{"compound": "LiNa2PSe4", "space_group": "I-4, tetragonal", "method": "AM05", "direction-averaged hole mass mh (harmonic mean) [m₀]": 0.950}
{"compound": "HgLaO6I", "space_group": "P312, trigonal", "method": "r2SCAN+D3(BJ)", "direction-averaged hole mass mh (harmonic mean) [m₀]": 3.529}
{"compound": "PtNiO3", "space_group": "R-3, rhombohedral", "method": "GGA-PBEsol", "remark": "doubtful", "direction-averaged hole mass mh (harmonic mean) [m₀]": 2.094}
{"compound": "Ca4Ga6O13", "space_group": "I-43m", "method": "TM", "remark": "doubtful", "direction-averaged hole mass mh (harmonic mean) [m₀]": 5.884}
{"compound": "Cs4RbAgO2Te", "space_group": "P4/mmm", "method": "r2SCAN meta-GGA", "remark": "doubtful", "direction-averaged hole mass mh (harmonic mean) [m₀]": 1.714}
{"compound": "CdYNS", "space_group": "R-3m, rhombohedral", "method": "DFT-LDA", "direction-averaged hole mass mh (harmonic mean) [m₀]": 0.327}
{"compound": "Be2CdZn2S5", "space_group": "R3m", "method": "GGA-PBEsol", "direction-averaged hole mass mh (harmonic mean) [m₀]": 0.646}
{"compound": "CaMgSe2", "space_group": "Cmcm", "method": "DFT-LDA", "remark": "doubtful", "direction-averaged hole mass mh (harmonic mean) [m₀]": 0.361}
{"compound": "CdBa3O4", "space_group": "Cmmm, orthorhombic", "method": "SOGGA", "remark": "doubtful", "direction-averaged hole mass mh (harmonic mean) [m₀]": 0.845}
{"compound": "Cd2BeSTe2", "space_group": "Cm, monoclinic", "method": "DFT-LDA", "direction-averaged hole mass mh (harmonic mean) [m₀]": 0.243}
{"compound": "ordered MgS0.2Te0.8", "space_group": "I-4m2, tetragonal", "method": "r2SCAN+D3(BJ)", "direction-averaged hole mass mh (harmonic mean) [m₀]": 0.534}
{"compound": "Ba2AsTaO6", "space_group": "Fm-3m, cubic", "method": "WC", "direction-averaged hole mass mh (harmonic mean) [m₀]": 0.332}